DFT results

formula; space group; system; method; remark; result
potassium chromium disulfide (KCrS₂); R3̄m, no. 166; -; DFT-HSE06; -; calculated E_g (direct) 2.90 eV
SrSmAlO₄; Cmcm, no. 63; -; DFT-HSE06; 4f levels left out; "calculated E_g (direct) 4.59 eV; calculated E_gap with SO coupling 4.59 eV"
RbMo₆Se₇; R3̄, no. 148; -; DFT-r2SCAN; -; formation energy per atom -0.7 eV per atom
Mo₉NiSi₆; I4̄2m, no. 121; (100) face, nonmagnetic calculation; DFT-r2SCAN; -; work function φ 4.0 eV
Ru₆Al₅Ge; Cmmm, no. 65; -; r2SCAN+rVV10; -; bulk modulus B 232 GPa
ordered Hf₀.₅Zr₁.₅N; P3̄m1, no. 164; dilute Cd impurity; DFT-r2SCAN; -; "E_sol(Cd_Hf) 1.91 eV; heat of solution of cadmium on the hafnium sublattice at the solubility limit 2.22 eV; relaxation volume of Cd on the Hf site 3.3 Å³"
CaMoN₂; P6₃/mmc, no. 194; -; DFT-r2SCAN; -; calculated E_g (direct) 1.16 eV
Cu₈V₇ReO₃₂; Cm, no. 8; -; r2SCAN+U+rVV10; -; mean atomic volume 11 Å^3/atom